First-principles data

## bare diamond(100), with symmetric dimers (2×1), etch step CF4(g) → CF3 (on 1 C) + F (on 1 C) (CF4 breaking its C-F bond), 1.01 nm² cell
r²SCAN+rVV10 results
remark: r2SCAN+rVV10's magnetism here may be an artefact; charges from the smooth valence density
net charge of the gas-derived atoms at the transition state from Bader analysis: -0.28 e

## (11$\bar{2}$0) surface of 4H-SiC with H adsorbed on the remaining sites, reaction AlCl3(g) → AlCl2* + Cl* (dissociative adsorption; AlCl2 goes to the C atom and Cl to the Si atom) at two bonded surface atoms (bare Si and bare C), calculated in a cell of 1.07 square nanometers
r²SCAN+rVV10 results
remark: the saddle covers only a later part of the step; charges from the smooth valence density
TS Bader charge summed over the atoms from the gas: -0.05 e

## bare bixbyite Y2O3(111), etch step *YCl + HCl(g) → *YCl-Cl + H (on 1 O) (HCl splitting its H-Cl bond; once the site has reacted with 1 HCl), 1.94 nm² cell
r²SCAN+rVV10 results
remark: charges from the smooth valence density
net Bader charge on the atoms originating from the gas, with the products adsorbed: -0.12 e